Calculated properties

Compound, Symmetry, Functional, Volume [Å³/atom]
KAlHF3, "Pmmm, no. 47", r2SCAN+rVV10, 12.6